First-principles data

Formula, Symmetry, Case, Method, Remark, Result
Ga6PAs5, Cm, "-3% (010) biaxial strain, out-of-plane dimension fixed", r²SCAN, -, elastic strain energy 25.90 meV atom⁻¹; average in-plane stress (tensile positive) -6.460 GPa
NbW4Mo5, P4/mmm, "+2% uniaxial deformation along [001], cell otherwise fixed", GGA-PBEsol, doubtful, elastic strain energy 9.344 meV atom⁻¹
InBi, P-6m2, -1% uniaxial deformation along [0001], GGA-PBEsol, doubtful, elastic strain energy 0.485 meV atom⁻¹
BaCaCdSb2, Cmc21, +1% uniaxial strain along [100], GGA-PBEsol, -, elastic strain energy 0.629 meV atom⁻¹; applied uniaxial stress (σ > 0 for tension) 0.643 GPa
ordered Ga0.5In1.5NSb, Pm, +2.4% uniaxial deformation along [001], MACE-MPA-0 (machine-learned potential), doubtful: it relaxed to a cell whose proportions differ from the given one's by over 8%, elastic strain energy 1.701 meV atom⁻¹; applied uniaxial stress (σ > 0 for tension) 0.941 GPa
Ni2CuSn, Fm-3m, "(111) biaxial strain, ε = -3%", CHGNet 0.3.0 (machine-learned potential), -, elastic strain energy 11.40 meV atom⁻¹; average in-plane stress (tensile positive) -4.421 GPa
BaAs3, C2/m, +1% uniaxial deformation along [001], PET-OMAD-S (machine-learned potential), -, elastic strain energy 0.396 meV atom⁻¹; applied uniaxial stress (σ > 0 for tension) 0.471 GPa
Cd3In, Pm-3m, "(001) biaxial strain, ε = +2.4%", GGA-PBEsol, doubtful, elastic strain energy 5.487 meV atom⁻¹
Ga5AlAs4Sb2, P3m1, "+2.4% (0001) biaxial strain, out-of-plane dimension fixed", PET-OMat-S (machine-learned potential), -, elastic strain energy 11.89 meV atom⁻¹; average in-plane stress (tensile positive) 2.870 GPa
MoMnAs, P-43m, -0.75% uniaxial deformation along [110], PET-OMat-S (machine-learned potential), -, elastic strain energy 0.409 meV atom⁻¹; applied uniaxial stress (σ > 0 for tension) -1.129 GPa
SrCu4Sn2, I4/mcm, "+2.4% (001) biaxial strain, out-of-plane dimension fixed", HSE12s, doubtful, elastic strain energy 10.29 meV atom⁻¹
C8H10, Pbca, "-4.5% (100) biaxial strain, out-of-plane dimension fixed", PET-OMat-S+D3(BJ) (machine-learned potential), -, elastic strain energy 2.714 meV atom⁻¹; average in-plane stress (tensile positive) -1.254 GPa
C2H12F6N6Ti, C2/m, "+2.4% (001) biaxial strain, out-of-plane dimension fixed", r²SCAN+rVV10, -, elastic strain energy 2.900 meV atom⁻¹; average in-plane stress (tensile positive) 1.907 GPa
Hg5Se4Te, P3m1, -1% uniaxial strain along [0001], GGA-PBEsol, -, elastic strain energy 0.566 meV atom⁻¹; applied uniaxial stress (σ > 0 for tension) -0.586 GPa
Cu2HgSiSeS2Te, Cm, +1% uniaxial deformation along [001], GGA-PBEsol, -, elastic strain energy 0.430 meV atom⁻¹; applied uniaxial stress (σ > 0 for tension) 0.632 GPa
Sr2CaMgCu4Sb4, C2/m, "(001) biaxial strain, ε = +1%", PET-OMAD-S (machine-learned potential), -, elastic strain energy 1.545 meV atom⁻¹; average in-plane stress (tensile positive) 1.026 GPa
CdI2-type SnSe2, -, "+1.5% (10-10) biaxial strain, out-of-plane dimension fixed", CHGNet 0.3.0+D3(BJ) (machine-learned potential), -, elastic strain energy 1.969 meV atom⁻¹; average in-plane stress (tensile positive) 0.780 GPa
C14H18Br2At2N2, P-1, +1.5% uniaxial strain along [100], GGA-PBEsol, -, elastic strain energy -0.026 meV atom⁻¹; applied uniaxial stress (σ > 0 for tension) 0.067 GPa
ordered Ge0.6Sn0.4Se0.2Te0.8, Imm2, "+3% (001) biaxial strain, out-of-plane dimension fixed", r²SCAN, -, elastic strain energy 15.93 meV atom⁻¹; average in-plane stress (tensile positive) 2.824 GPa
InGa5B2P8, R3m, +0.8% uniaxial strain along [0001], PET-OMAD-S (machine-learned potential), -, elastic strain energy 0.682 meV atom⁻¹; applied uniaxial stress (σ > 0 for tension) 1.442 GPa
HfSe3, P21/m, +0.75% uniaxial strain along [010], rev-vdW-DF2, -, elastic strain energy 0.403 meV atom⁻¹; applied uniaxial stress (σ > 0 for tension) 0.888 GPa
TiTa2Ge6, C222, +0.8% uniaxial deformation along [001], GGA-PBEsol, doubtful, elastic strain energy 0.953 meV atom⁻¹
Bi2TeI, R-3m, "(0001) biaxial strain, ε = -2.4%", SevenNet-l3i5+D3(BJ) (machine-learned potential), -, elastic strain energy 5.212 meV atom⁻¹; average in-plane stress (tensile positive) -0.965 GPa
Cd2Hg3S5, R3m, +1.2% uniaxial strain along [1-100], Stillinger-Weber (force field), -, elastic strain energy 0.925 meV atom⁻¹; applied uniaxial stress (σ > 0 for tension) 0.992 GPa